{"compound": "InGaSeTe", "space_group": "R3m", "method": "r2SCAN+D3(BJ)", "heat of formation [eV/atom]": -0.5}
{"compound": "BaNa2S2", "space_group": "#164", "system": "P incorporated on the S sublattice, site fraction 1/12", "method": "PET-OMat-S (machine-learned potential)", "substitution energy E_sub [eV]": 3.0}
{"compound": "Be2BiI(11-20)", "space_group": "#156", "system": "8.2 Å slab", "method": "DFT (PBE)", "remark": "doubtful: it includes the strain energy of another functional's geometry", "surface formation energy [J m-2]": 0.0}
{"compound": "Ti2AuCu(110)", "space_group": "#99", "system": "6.8 Å slab", "method": "r2SCAN meta-GGA", "electron work function [eV]": 4.5}